DFT results

CuAuSe (C222) was studied in r2SCAN+rVV10, where its net spin moment equals 0.00 μ_B/atom.

Ti4CN (P21/c) was studied in r²SCAN, where its net spin moment equals 0.00 μ_B/atom.